Calculated properties

a-InGaZnO4 cooled at a rate of 3 × 10¹² K/s, Zn atom (bonded to 5 O; 1.96 Å from the defect) at an O vacancy (charge +2; the missing O was bonded to 2 In, 1 Ga and 1 Zn; nearest metals Zn at 2.0 Å, In at 2.4 Å, Ga at 2.6 Å, In at 2.8 Å and Zn at 3.2 Å) by r²SCAN (remark: not checked against measurements; a learned potential made the glass; without the cell's charged background, about 0.2 eV higher per unit of positive charge; with the core hole its sign may differ) => Zn 1s BE shift (initial state only) vs. mean Zn BE of the defect-free film 0.30 eV, Zn 1s binding energy shift in the initial-state approximation, relative to the same atom without the defect 0.48 eV